First-principles data

HSE06 hybrid DFT gives a regular O atom near the interface of amorphous SiO2 on rutile SnO2(101) (3.7 Å into the amorphous SiO2 from interface 1, total charge +1, reaction: O-H → H on another O, sought towards the channel's middle) (remark: one path at one site in one model; a higher saddle may be missing; not checked against measurements) a reverse barrier of 1.18 eV.
r²SCAN with a full core hole gives a random O atom in InGaZnO4 quenched into the amorphous state at 3 K ps⁻¹ (defect-free) (remark: such values missed their lab check; a learned potential made the glass) a photon energy at which the O K-edge cross-section first reaches 0.25 Mb, averaged over the 7 sites bonded to 1 In and 2 Ga (1 eV broadening, calibrated to the measured ZnO peak) of 532.40 eV, an O K-edge XAS onset energy averaged over the 8 sites coordinated by 1 In, 1 Ga and 1 Zn (at a cross section of 0.25 Mb, broadened by 1 eV, aligned to the experimental ZnO peak) of 531.96 eV, an O K-edge XAS onset energy averaged over the 4 sites coordinated by 1 In, 1 Ga and 2 Zn (at a cross section of 0.25 Mb, broadened by 1 eV, aligned to the experimental ZnO peak) of 532.44 eV, a photon energy at which the O K-edge cross-section first reaches 0.25 Mb, averaged over the 3 sites bonded to 1 In and 3 Zn (1 eV broadening, calibrated to the measured ZnO peak) of 532.01 eV, an O K-edge NEXAFS centroid position (528 to 548 eV, broadened by 1 eV, energy axis calibrated on the experimental ZnO peak, mean of 64 absorbing sites) of 538.54 eV and an O K-edge absorption centroid (528–548 eV, 1 eV broadening, calibrated to the measured ZnO peak, minimum over 64 sites) of 537.67 eV.
RPBE predicts that the Ga2In≡As• dangling-bond center near the Al2O3/In0.5Ga0.5As(110) interface (1.0 Å into the In0.5Ga0.5As from interface 1, the upper (110) face of In0.5Ga0.5As against Al2O3, total charge 0, reaction: As• + H2O → As-OH + H) (remark: one path at one site in one model; the released atom ends up bonded, not free; an end point may not be fully relaxed; the path dips below its start; not checked against measurements) has an energy change of the reaction (products minus reactants) of 0.94 eV.
LAK on r²SCAN geometries gives a Ga atom (bonded to 4 O; 3.94 Å from the defect) at interstitial H (charge +1; as a hydroxyl; nearest metals Ga at 2.2 Å, Ga at 2.4 Å, Ga at 2.7 Å, Ga at 2.7 Å and Ga at 2.8 Å) in amorphous In-Ga-O with In:Ga = 1:2 (remark: such values missed their lab check; a learned potential made the glass; includes a lasting rearrangement of the glass) a nuclear quadrupole coupling constant C_Q of ⁷¹Ga of 21.4 MHz.
GGA-PBEsol predicts that Be at the coincidence-site interface joining Mo(001) to TiN(001) (one solute atom per 0.79 nm², matched at 8:9 surface cells, rotated by 45°, TiN strained by -0.7% and -0.7%) (remark: the same calculation in r2SCAN missed its lab check; an idealized interface, with no sites tried inside the TiN) has a Rice-Wang embrittlement energy per solute atom, signed negative for embrittlers and positive for cohesion enhancers, solute ending up on the Mo fracture surface of 0.50 eV.
HSE06 hybrid DFT predicts that Ag_i in anosovite-type tantalum(V) nitride (remark: a lower state may be missing; a charge may not be stable; a further charge may be stable; this method missed its lab check) has a maximum stable charge state, q_max of 3 e.
r2SCAN meta-GGA predicts that B on Ta's site in amorphous Ta50C25N25 (mean over sites) (remark: not checked against measurements; a learned potential made the glass; sites were chosen for an easy hop of the host's atom) has a jump barrier into an adjacent tantalum vacancy of 1.10 eV.
GGA-PBEsol gives the band of the Ru-C stretch of C bonded to three C and Ru (mixed with the antisymmetric Ru-C stretch of CH bonded to two C and Ru; one mode per cell) at the reacting site after the step O-H* + Ru(EtCp)2 → O-Ru(EtCp)* + EtCpH on hydroxylated α-Al2O3(0001), with 15.3 bridging OH per nm² (1.4 nm² cell) (remark: not checked against measurements; the product may have lower forms) an IR intensity per cell with the field normal to the surface of 0.0 km/mol.